When Sn on As's site in zinc-blende InAs (F-43m) is calculated with r²SCAN+rVV10 (remark: this charge state isn't settled), the shortest Sn–In bond length, q = +1 is 2.75 Å and the magnitude of the Sn displacement from its lattice site for defect charge +1 is 0.01 Å.

We ran DD-RSH-CAM on Sb-site Sn (Sn_Sb) in InSb-I and found that its shortest Sn–In bond length, q = 0 is 2.76 Å and its magnitude of the Sn displacement from its lattice site for defect charge 0 is 0.00 Å.